Simulation summary

With r2SCAN + T-matrix and Boltzmann transport, we obtain for P_i in monoclinic Ga2O3 (1 × 10²⁰ defects per cm³ in the +5 charge state, phonon-carrier scattering not included, axes chosen so that b < c < a) (remark: this method missed its lab check on dopants that give free carriers; the defect's scattering is probably a little low; rough, as a distortion around the defect is nearly unstable) an a-axis phonon thermal conductivity at 300 K of 6.56 W m⁻¹ K⁻¹, a b-axis lattice thermal conductivity κ_lat at 300 K of 9.63 W m⁻¹ K⁻¹ and a phonon thermal conductivity normal to the (001) plane at 300 K of 9.13 W m⁻¹ K⁻¹. With PBEsol (partly with r2SCAN force constants) + T-matrix and Boltzmann transport, we obtain for As on Al's site in wurtzite AlN (P63mc) (charge -1, 1 unpaired electron, no free-carrier scattering, 1e20 defects/cm³) (remark: the same calculation in r2SCAN missed its lab check on dopants that give free carriers; the defect's scattering is probably a little low; leaves out scattering by the defect's spin or reorientation; from a small supercell, whose images affect the defect strongly) a κL (⊥ c, 300 K) of 93.3 W m⁻¹ K⁻¹ and a c-axis lattice thermal conductivity κL at 300 K of 94.6 W m⁻¹ K⁻¹. Calculations on Te_C in diamond (C) (net charge +1, 1 unpaired e⁻, 1E20 defects/cc, free-carrier scattering omitted) with r2SCAN + T-matrix and Boltzmann transport (remark: this method missed its lab check on dopants that give free carriers; leaves out scattering by the defect's spin or reorientation) yield a lattice thermal conductivity κL at 300 K for a boundary mean free path of 20 nm of 57.9 W m⁻¹ K⁻¹, a lattice thermal conductivity κL at 300 K for a boundary mean free path of 100 nm of 138 W m⁻¹ K⁻¹ and a lattice thermal conductivity κL at 300 K for a boundary mean free path of 1000 nm of 221 W m⁻¹ K⁻¹. Calculations on Ag_Zn in rhombohedral ZnInGaO4 (R3m) (ordered structure, charge state +1, phonon-carrier scattering neglected, defect concentration 1×10²⁰ cm⁻³, directionally averaged) with r2SCAN + T-matrix and Boltzmann transport (remark: this method missed its lab check on dopants that give free carriers; the defect's scattering is probably a little low; the real, disordered material conducts heat much less well) yield a lattice thermal conductivity at 300 K with defect scattering from force-constant changes only of 19.3 W m⁻¹ K⁻¹. With PBEsol (partly with r2SCAN force constants) + T-matrix and Boltzmann transport, we obtain for N_i in 3C-SiC (defect charge +1, spin moment 2 μB, concentration 1·10²⁰ cm⁻³, neglecting scattering by free electrons and holes) (remark: the same calculation in r2SCAN missed its lab check on dopants that give free carriers; the defect's scattering is probably a little low; leaves out scattering by the defect's spin or reorientation; may not be converged in the phonon mesh; from a small supercell, whose images affect the defect strongly) a lattice thermal conductivity κL at 300 K with the defect modeled as a massless force-constant perturbation of 237 W m⁻¹ K⁻¹. With HSE06 (partly with r2SCAN force constants) + T-matrix and Boltzmann transport, we obtain for Si on N's site in wurtzite GaN (P63mc) (neutral, 1 unpaired electron, averaged over directions) (remark: the same calculation in r2SCAN missed its lab check; leaves out scattering by the defect's spin or reorientation; the change in the bonds probably reaches beyond the atoms calculated; from a small supercell, whose images affect the defect strongly) a κph (T = 300 K, n_def = 1 × 10¹⁷ cm⁻³) of 237 W m⁻¹ K⁻¹, a kL (300 K, defect conc. 1e18 cm⁻³) of 227 W m⁻¹ K⁻¹, a lattice heat conductivity for 1 × 10¹⁹ defects per cubic centimeter at 300 K of 172 W m⁻¹ K⁻¹ and a phononic thermal conductivity at 300 K with 1 × 10²⁰ defects per cubic centimeter of 73.8 W m⁻¹ K⁻¹. Calculations on N_i in Si (q = -1, without phonon-carrier scattering) with r2SCAN + T-matrix and Boltzmann transport (remark: this method missed its lab check on dopants that give free carriers; rough, as an atom is too loosely held to be harmonic; its structure depends on the supercell's size) yield a κph (T = 300 K, n_def = 1 × 10¹⁷ cm⁻³) of 164 W m⁻¹ K⁻¹, a kL (300 K, defect conc. 1e18 cm⁻³) of 161 W m⁻¹ K⁻¹, a lattice heat conductivity for 1 × 10¹⁹ defects per cubic centimeter at 300 K of 148 W m⁻¹ K⁻¹, a phononic thermal conductivity at 300 K with 1 × 10²⁰ defects per cubic centimeter of 99.9 W m⁻¹ K⁻¹ and a lattice thermal conductivity (LTC) with 1 × 10^21 defects/cm^3 at T = 300 K of 43.8 W m⁻¹ K⁻¹. Calculations on P_O in rutile SnO2 (charge state +3, off-site P (interstitial–vacancy-like), free-carrier scattering neglected, defect concentration 1×10²⁰ cm⁻³, directionally averaged) with r2SCAN + T-matrix and Boltzmann transport (remark: this method missed its lab check on dopants that give free carriers) yield a phonon thermal conductivity at 300 K with the defect's mass mismatch but unchanged force constants of 46.1 W m⁻¹ K⁻¹. Calculations on Rh_Si in zinc blende GeSi (F-43m) (ordered host, defect in charge state 0, spin 2S = 1) with r2SCAN + T-matrix and Boltzmann transport (remark: this method missed its lab check; leaves out scattering by the defect's spin or reorientation; rough, as its electronic state depends on the k-points; the real, disordered material conducts heat much less well) yield a κph (T = 300 K, n_def = 1 × 10¹⁷ cm⁻³) of 125 W m⁻¹ K⁻¹, a kL (300 K, defect conc. 1e18 cm⁻³) of 109 W m⁻¹ K⁻¹, a lattice heat conductivity for 1 × 10¹⁹ defects per cubic centimeter at 300 K of 68.9 W m⁻¹ K⁻¹ and a phononic thermal conductivity at 300 K with 1 × 10²⁰ defects per cubic centimeter of 27.6 W m⁻¹ K⁻¹. With PBEsol (partly with r2SCAN force constants) + T-matrix and Boltzmann transport, we obtain for Fe on In's site in bixbyite In2O3 (Ia-3) (S6-symmetric In site, charge +1, 4 unpaired electrons, no free-carrier scattering, 1e20 defects/cm³) (remark: the same calculation in r2SCAN missed its lab check on dopants that give free carriers; the defect's scattering is probably a little low; leaves out scattering by the defect's spin or reorientation; the change in the bonds probably reaches beyond the atoms calculated) a lattice thermal conductivity at 300 K with defect scattering from force-constant changes only of 11.2 W m⁻¹ K⁻¹. Calculations on P_O in baddeleyite-type HfO2 (3-coordinated O site, q = -1, off-centre P, free-carrier scattering excluded, 1e20 cm^-3, cell setting a < b < c) with r2SCAN + T-matrix and Boltzmann transport (remark: this method missed its lab check on dopants that give free carriers; the defect's scattering is probably a little low; the host's anharmonic force constants fit less well than usual) yield an a-axis phonon thermal conductivity at 300 K of 10.2 W m⁻¹ K⁻¹, a b-axis lattice thermal conductivity κ_lat at 300 K of 11.2 W m⁻¹ K⁻¹ and a phonon thermal conductivity normal to the (001) plane at 300 K of 8.85 W m⁻¹ K⁻¹.